DFT results

- aqueous Si–N cleavage of the Si(NH2)2(OH)-NH2 cluster model of SiN_x with water as the reactant and NH3 as the promoter, 3 further explicit waters, etchant at 1 mol/L, direct path with no adduct: B3LYP-D4/C-PCM (remark: this method missed its lab check; ωB97M-V's Si-N barriers are far below those from measured etch rates) Gibbs free energy increase at 25 °C between the two points that define the ωB97M-V barrier 57.4 kJ/mol
- aqueous cleavage of the Si-N bond of Si(SiH3)3-NHSiH3 (a cluster model of silicon-rich nitride) by acid hydrolysis with H3O⁺, 3 further explicit waters, etchant at 1 mol/L, associative path: B3LYP-D4/C-PCM (remark: this method missed its lab check; rough, as its top isn't a saddle; ωB97M-V's Si-N barriers are far below those from measured etch rates) Gibbs free energy increase at 25 °C between the two points that define the ωB97M-V barrier 49.5 kJ/mol
- aqueous Si-Ge scission with F⁻ as the etching species (SiH2(GeH3)-GeH3 cluster for SiGe), 2 further explicit waters, etchant at 1 mol/L, associative path: B3LYP-D4/C-PCM (remark: this method missed its lab check; ωB97M-V's barriers for Ge and SiGe are far above those from measured etch rates) Gibbs free energy increase at 25 °C between the two points that define the ωB97M-V barrier 85.8 kJ/mol
- HF-mediated Cd–S bond scission in the CdS model cluster Cd(OH)(H2O)2-SH in water, 3 further explicit waters, etchant at 1 mol/L, a path on which the metal first binds the new group: B3LYP-D4/C-PCM (remark: this method missed its lab check; the metal has fewer neighbors than in many solids, so may react far more easily than its film; the metal may hold too few waters; ωB97M-V's barriers on metals are below measured ones) Gibbs free energy increase at 25 °C between the two points that define the ωB97M-V barrier 62.9 kJ/mol
- the aqueous oxidation of the Si-Si bond of SiF3-SiH2F (a cluster model of silicon) by HO2⁻, 3 further explicit waters, etchant at 1 mol/L, multistep oxidation: B3LYP-D4/C-PCM (remark: this method missed its lab check) Gibbs free energy increase at 25 °C between the two points that define the ωB97M-V barrier 53.0 kJ/mol
- H3PO4-mediated aqueous Si–O bond hydrolysis in the Si(NH2)2(OH)-OSiH3 cluster model of SiO_xN_y, 3 further explicit waters, etchant at 1 mol/L, associative path: B3LYP-D4/C-PCM (remark: this method missed its lab check; probably overstates the barrier, as another protonated group would leave first) Gibbs free energy increase at 25 °C between the two points that define the ωB97M-V barrier 53.0 kJ/mol
- H3O⁺-promoted hydrolysis of the Si–F bond of Si(OH)3-F in aqueous acid, 6 further explicit waters, etchant at 1 mol/L, associative path: B3LYP-D4/C-PCM (remark: this method missed its lab check; probably too high, as the hydronium must stay beside the bond) Gibbs free energy increase at 25 °C between the two points that define the ωB97M-V barrier 68.6 kJ/mol
- Si(SiH3)(SnH3)(OH)-H + H2O2 reaction (aqueous Si-H oxidation, cluster model of SiGeSn), 3 further explicit waters, etchant at 1 mol/L, one-step oxidation: B3LYP-D4/C-PCM (remark: this method missed its lab check; a lower path may exist) Gibbs free energy increase at 25 °C between the two points that define the ωB97M-V barrier 131.9 kJ/mol
- F⁻-induced Si–Si bond scission in the silicon model cluster SiH(SiH3)2–SiH3 in water, 4 further explicit waters, etchant at 1 mol/L, associative path: B3LYP-D4/C-PCM (remark: this method missed its lab check) Gibbs free energy increase at 25 °C between the two points that define the ωB97M-V barrier 125.5 kJ/mol
- the aqueous cleavage of the In-O bond of In(OH)2(H2O)-OIn(OH)2(H2O) (a cluster model of In2O3) by HCl, 3 further explicit waters, etchant at 1 mol/L, its parts already together, a path on which the metal first binds the new group: B3LYP-D4/C-PCM (remark: this method missed its lab check; the metal has fewer neighbors than in many solids, so may react far more easily than its film; the metal may hold too few waters; ωB97M-V's barriers on metals are below measured ones; forms with a further bridge, which can be much lower, were left out) Gibbs free energy increase at 25 °C between the two points that define the ωB97M-V barrier 27.9 kJ/mol
- the aqueous cleavage of the Si-Si bond of SiH(SiH3)2-SiH3 (a cluster model of silicon) by HF2⁻, 1 further explicit water, etchant at 1 mol/L, associative path: B3LYP-D4/C-PCM (remark: this method missed its lab check; rough, as its top isn't a saddle; with so few waters the barrier may be far off) Gibbs free energy increase at 25 °C between the two points that define the ωB97M-V barrier 137.3 kJ/mol
- aqueous cleavage of the Si-C bond of SiF3-CH=CH2 (a cluster model of a low-k film, as made or after a plasma) by F⁻, 3 further explicit waters, etchant at 1 mol/L, associative path: B3LYP-D4/C-PCM (remark: this method missed its lab check) Gibbs free energy increase at 25 °C between the two points that define the ωB97M-V barrier 122.5 kJ/mol